First-principles data

According to HSE06, the Cᵢ-Ge(Si) complex in c-elemental silicon (charge +1, spin 1/2, about Cs symmetry, nucleus: Si with 1 C at 1.85 Å, 2 Si at 2.34 Å and 1 Ge at 2.50 Å, 1.85 Å from the atom with the most spin) (remark: sensitive to the k-mesh; rough, as it's sensitive to the k-mesh; the isotropic part lacks core polarization) has a ²⁹Si isotropic hf coupling (A_xx + A_yy + A_zz)/3 of 33.3 MHz and a silicon-29 dipolar hyperfine coupling constant (A∥ − A_iso)/2 of -0.37 MHz.